Calculated properties

With r²SCAN, we obtain for cubic YB12 [Fm-3m, #225] an α²F-weighted log-average phonon energy from r2SCAN of 44.5 meV and a r2SCAN product λ⟨ω²⟩ of EPC constant and mean square phonon frequency of 1097 meV².
With r²SCAN, we obtain for Ti4MoAl [Cmmm] an α²F-weighted log-average phonon energy from r2SCAN of 18.2 meV, a clean-limit London penetration depth (r2SCAN) of 76 nm, a clean-limit coherence length (r2SCAN) of 204 nm, a spread of SC gap Δ(k) over the FS, r2SCAN of 37 % and a r2SCAN product λ⟨ω²⟩ of EPC constant and mean square phonon frequency of 240 meV².
Calculations on CaC [C2/c] with r²SCAN yield an α²F-weighted log-average phonon energy from r2SCAN of 18.2 meV and a r2SCAN product λ⟨ω²⟩ of EPC constant and mean square phonon frequency of 122 meV².
With r²SCAN, we obtain for tetragonal MgB2 [I41/amd, #141] an α²F-weighted log-average phonon energy from r2SCAN of 55.4 meV, a clean-limit London penetration depth (r2SCAN) of 34 nm, a clean-limit coherence length (r2SCAN) of 2552 nm and a r2SCAN product λ⟨ω²⟩ of EPC constant and mean square phonon frequency of 1433 meV².
With r²SCAN, we obtain for trigonal Mg4B7F [P-3m1, #164] an α²F-weighted log-average phonon energy from r2SCAN of 60.0 meV, a clean-limit London penetration depth (r2SCAN) of 54 nm, a clean-limit coherence length (r2SCAN) of 39 nm, a spread of SC gap Δ(k) over the FS, r2SCAN of 171 % and a r2SCAN product λ⟨ω²⟩ of EPC constant and mean square phonon frequency of 2876 meV².
Calculations on orthorhombic TmTa4B10 [Cmmm, #65] with r²SCAN yield an α²F-weighted log-average phonon energy from r2SCAN of 26.1 meV, a clean-limit London penetration depth (r2SCAN) of 41 nm, a clean-limit coherence length (r2SCAN) of 258 nm, a spread of SC gap Δ(k) over the FS, r2SCAN of 60 % and a r2SCAN product λ⟨ω²⟩ of EPC constant and mean square phonon frequency of 1092 meV².
Calculations on Hf2TlC MAX phase with r²SCAN yield an α²F-weighted log-average phonon energy from r2SCAN of 18.1 meV and a r2SCAN product λ⟨ω²⟩ of EPC constant and mean square phonon frequency of 167 meV².
Calculations on trigonal Li3CaB6C6 [P-31m, #162] with r²SCAN yield an α²F-weighted log-average phonon energy from r2SCAN of 60.0 meV, a clean-limit London penetration depth (r2SCAN) of 84 nm, a clean-limit coherence length (r2SCAN) of 10 nm, a spread of SC gap Δ(k) over the FS, r2SCAN of 138 % and a r2SCAN product λ⟨ω²⟩ of EPC constant and mean square phonon frequency of 5051 meV².
Calculations on tetragonal LiIn4Se5 [I4/m, #87] with r²SCAN yield an α²F-weighted log-average phonon energy from r2SCAN of 10.5 meV, a clean-limit London penetration depth (r2SCAN) of 61 nm, a clean-limit coherence length (r2SCAN) of 111 nm, a spread of SC gap Δ(k) over the FS, r2SCAN of 20 % and a r2SCAN product λ⟨ω²⟩ of EPC constant and mean square phonon frequency of 114 meV².
With r²SCAN, we obtain for rhombohedral Tm4S3 [R-3m, #166] an α²F-weighted log-average phonon energy from r2SCAN of 12.1 meV, a clean-limit London penetration depth (r2SCAN) of 88 nm, a clean-limit coherence length (r2SCAN) of 1923 nm and a r2SCAN product λ⟨ω²⟩ of EPC constant and mean square phonon frequency of 121 meV².
Calculations on rhombohedral Ba4IrPt [R-3m, #166] with r²SCAN yield an α²F-weighted log-average phonon energy from r2SCAN of 4.5 meV and a λ × mean-squared phonon energy of 8 meV².
Calculations on cubic ScTc2 [Fd-3m, #227] with r²SCAN yield an α²F-weighted log-average phonon energy from r2SCAN of 13.9 meV, a clean-limit London penetration depth (r2SCAN) of 52 nm, a clean-limit coherence length (r2SCAN) of 19 nm, a spread of SC gap Δ(k) over the FS, r2SCAN of 49 %, a r2SCAN product λ⟨ω²⟩ of EPC constant and mean square phonon frequency of 345 meV² and a thermodynamic critical field μ₀H_c(T = 0 K) of 237 mT.
With r²SCAN, we obtain for rock-salt HfN [Fm-3m] an α²F-weighted log-average phonon energy from r2SCAN of 22.3 meV, a clean-limit London penetration depth (r2SCAN) of 30 nm, a clean-limit coherence length (r2SCAN) of 57 nm, a spread of SC gap Δ(k) over the FS, r2SCAN of 51 % and a r2SCAN product λ⟨ω²⟩ of EPC constant and mean square phonon frequency of 1197 meV².
Calculations on rhombohedral ScNbC2 [R-3m, #166] with r²SCAN yield an α²F-weighted log-average phonon energy from r2SCAN of 33.0 meV and a r2SCAN product λ⟨ω²⟩ of EPC constant and mean square phonon frequency of 589 meV².
With r²SCAN, we obtain for Mg2CuAl3 [P63/mmc] an α²F-weighted log-average phonon energy from r2SCAN of 20.3 meV, a clean-limit London penetration depth (r2SCAN) of 39 nm, a clean-limit coherence length (r2SCAN) of 4959 nm and a r2SCAN product λ⟨ω²⟩ of EPC constant and mean square phonon frequency of 253 meV².
With r²SCAN, we obtain for rhombohedral Ti3Nb9AlSb3 [R3, #146] an α²F-weighted log-average phonon energy from r2SCAN of 16.6 meV, a clean-limit London penetration depth (r2SCAN) of 127 nm, a clean-limit coherence length (r2SCAN) of 6 nm, a spread of SC gap Δ(k) over the FS, r2SCAN of 21 % and a r2SCAN product λ⟨ω²⟩ of EPC constant and mean square phonon frequency of 441 meV².